Task: estimate the r²SCAN+rVV10 result for amorphous Ga60Sn31In9 oxide (remark: a learned potential made the glass).
Answer: mass density 5.906 g/cm^3, E 126 GPa, average cation CN 5.11, average bond length 1.981 Å and energy of formation ΔE_f -1.89 eV/atom

Q: What does a learned potential give for amorphous lanthanum silicon oxynitride (La₀.₆₄Si₀.₃₆O₁.₀₂₃N₀.₄₃₈)?
A: The mass density is 5.317 g/cm^3, the number density n is 64.83 atoms/nm³ and the average cation coordination is 5.823.